DFT results

When MoO3 (α) is measured, the band gap is 3.0 eV (approximate, reported values vary from 2.7 to 3.2 eV). Calculations on orthorhombic molybdenum trioxide (MoO₃) (P2₁2₁2₁) with HSE06 yield a theoretical Eg of 3.12 eV.

Calculations on tetragonal Pt₁₅Zn₁₃Al₄ (P4mm) (slab: large) with RPBE (remark: +4.57 eV and +3.29 eV on other faces) yield a carbon adsorption energy minus oxygen adsorption energy calculated with the RPBE functional of 4.17 eV.

With r2SCAN, we obtain for the (121) surface of orthorhombic Tm₂Ni₃Si₅ (Ibam) (without spin polarization) an E_vac − EF of 3.39 eV.

Calculations on rhombohedral PtGaAl (R3̄m) with r2SCAN yield a magnetic moment per atom of 0.00 μB per atom.

With r2SCAN, we obtain for Ba4O(O2)3 (C2/m) a shear modulus of 38 GPa and an E of 96 GPa.

Calculations on an As_Se center in trigonal Se₂S₇ (P3₁) with the study of a defect (r2SCAN+rVV10, along one configuration coordinate) yield a room-temperature linewidth of the acceptor emission band of 0.27 eV and a Huang–Rhys parameter S of the defect center of 7.0.

Calculations on the (100) surface of triclinic Cs₄MgS₃ (P1̄) with HSE06, as a correction to r2SCAN+rVV10 (remark: about 1.6 eV less on a face of like energy) yield an IP (HSE06, most stable facet) of 3.94 eV and a depth of the HSE06 conduction band minimum below the vacuum level of 0.50 eV.

Calculations on Sn(SeO4)2 (P-3) with HSEsol yield a theoretical Eg of 4.21 eV.

With HSE06, we obtain for cubic Ba₂IrSbO₆ (Fm3̄m) a formation energy from the elements of -1.84 eV atom⁻¹.

Calculations on rhombohedral Cu₃S₈ (R3̄) with r2SCAN+rVV10 yield a shear modulus of 30 GPa and an E of 78 GPa.

Calculations on trigonal Pd₇Al₁₃ (P3m1) with r2SCAN yield a magnetic moment per atom of 0.00 μB per atom.

Calculations on orthorhombic BaSc₂Se₄ (Cmcm) with r2SCAN yield a bulk modulus B of 60 GPa.

Calculations on orthorhombic HfSnS₃ (Pnma) with HSE06 yield a theoretical minimum vertical gap between the valence and conduction bands of 1.67 eV.

With r2SCAN, we obtain for cubic NbFeBeAl (F4̄3m) an average volume per atom of 12.4 Å3/atom.

With r2SCAN, we obtain for rhombohedral LaB₂C (R3̄m) a formation energy from the elements of -0.52 eV atom⁻¹.

With r2SCAN, we obtain for orthorhombic KMnS₂ (Pnma) a theoretical density of 2.84 g/cm^3, a ΔE vs. competing phases of -22 meV per atom and a cohesion energy of 3.70 eV atom⁻¹.

Calculations on tetragonal Sr₂CoMoO₆ (I4/m) with r2SCAN yield a theoretical density of 5.78 g/cm^3, a ΔE vs. competing phases of -12 meV per atom and a cohesion energy of 5.62 eV atom⁻¹.

With r2SCAN, we obtain for monoclinic Mg₃HgB₆O₁₃ (Cm) a formation energy from the elements of -2.53 eV atom⁻¹.

With r2SCAN+rVV10, we obtain for monoclinic Li₄CdSi₂Te₃Se₄ (C2) a theoretical density of 4.11 g/cm^3, a ΔE vs. competing phases of 17 meV per atom and a cohesion energy of 3.37 eV atom⁻¹.

With r2SCAN, we obtain for cubic Ca₄HfC₉ (Im3̄m) a magnetic moment per atom of 0.00 μB per atom.

With r2SCAN, we obtain for tetragonal Ca₂YMg₂Ge₂O₈(AsO₄) (I4₁/acd) an average volume per atom of 11.7 Å3/atom.

Calculations on monoclinic Ca₂C₃ (C2/m) with DD-r2SCANH yield a theoretical Eg of 2.05 eV.

With r2SCAN+rVV10, we obtain for orthorhombic MnSn₃O₈ (Pmmm) a theoretical density of 6.60 g/cm^3, a ΔE vs. competing phases of 53 meV per atom and a cohesion energy of 4.99 eV atom⁻¹.

Calculations on VO(AsO4) (P21/c) with an optimally tuned hybrid (PBE-based, with a spin-orbit correction) yield a theoretical band gap indirectness (E_dir − Eg) from the optimally tuned hybrid of 0.03 eV.

With r2SCAN, we obtain for perovskite potassium magnesium fluoride (Pm3̄m) a formation energy from the elements of -3.58 eV atom⁻¹.

Calculations on triclinic Cs₇GeAs₇S₁₅ (P1) with HSE06 yield a theoretical Eg of 2.78 eV.

With r2SCAN+rVV10, we obtain for orthorhombic CsHf₁₂Ge₁₂Sb₈Te₄ (Fmmm) a theoretical density of 8.53 g/cm^3, a ΔE vs. competing phases of 32 meV per atom, a cohesion energy of 5.01 eV atom⁻¹ and a DOS at EF of 0.24 per eV per atom.

When TeO3 (R-3c) is measured, the formation enthalpy is -348 kJ/mol (298 K). With r2SCAN, we obtain for beta-tellurium trioxide a formation energy from the elements of -0.96 eV atom⁻¹.

Calculations on the (010) surface of orthorhombic SrLa₄NiS₄ (Cmcm) (without spin polarization) with r2SCAN yield a surface energy of 0.44 J/m².

With r2SCANh, we obtain for rhombohedral Sr₂PbAl₂O₃ (R32) a theoretical minimum vertical gap between the valence and conduction bands of 1.99 eV, a theoretical band gap including spin-orbit coupling of 1.66 eV, a theoretical density of 5.06 g/cm^3 and a ΔE vs. competing phases of 104 meV per atom.

Calculations on CsSc3Ru2Sn (I4/mmm) (no spin) with r2SCAN yield a theoretical density of 4.69 g/cm^3, a cohesion energy of 4.60 eV atom⁻¹ and a DOS at EF of 0.653 per eV per atom.

Calculations on the (010) surface of orthorhombic Sc₂Ru₃Ga (Cmmm) with r2SCAN yield an E_vac − EF of 3.88 eV.